Calculated properties

Q: What does HSE06 ΔSCF on r2SCAN geometries give for amorphous InGaZnO4 of low density (4.75 g/cm³) (defect-free, quenched sample 3) (remark: such values missed their lab check; a learned potential made the glass)?
A: The shift in the average binding-energy separation (O 1s minus In 3d) with respect to crystalline In₂O₃ is 0.09 eV, the average O 1s − Ga 2p core-level binding energy difference minus that of crystalline β-Ga₂O₃ is -0.29 eV and the shift in the average binding-energy separation (O 1s minus Zn 2p) with respect to crystalline ZnO is -0.36 eV.